At the DFT (r2SCAN) level, a Zn atom (bonded to 4 O at 1.90 to 2.11 Å) (the lower in coupling of 2 such) in InGaZnO₄ quenched into the amorphous state at 270 K ps⁻¹ (non-defective cell, melt-quench realization 2) (remark: such values missed their lab check; a learned potential made the glass) shows a ⁶⁷Zn quadrupole coupling C_Q (eQV_zz/h) of -25.1 MHz and a quadrupolar asymmetry of 0.89.